r2SCAN run on tetragonal CaCu2Al2 (I4/mmm, tetragonal) finished: resistivity × MFP, worst axis = 10.1 ×10⁻¹⁶ Ω m²